amorphous SiO2 surface at a coverage of 4.1 OH per nm², C atom (in a molecule with no bond to the surface; bonded to 2 C and S) of intact adsorbed PhSH, areal coverage of 0.69 per square nanometer; r²SCAN ΔSCF on r²SCAN+rVV10 geometries (remark: not checked against measurements; one small patch, and a learned potential made the glass; the surface is metastable, as it has a lower form); core-level C 1s binding-energy shift (relative to C bonded to 2 C and S in gaseous PhSH) -0.55 eV; initial-state part of the C 1s shift (relative to C bonded to 2 C and S in gaseous PhSH) 0.21 eV; final-state (screening) part of the C 1s shift (relative to C bonded to 2 C and S in gaseous PhSH) -0.76 eV